{"compound": "fluorinated (-111) facet of m-HfO2 (θ_F = 18.3 nm⁻²)", "system": "surface F atom (bonded to Hf; 0.5 Å below the adsorbate-free surface's top heavy atom) beside intact adsorbed H2O, coverage 0.76 per nm²", "method": "r2SCAN+rVV10", "remark": "the surface is metastable, as it has a lower form; a bond of the surface opens", "bond length F-Hf [Å]": 1.92}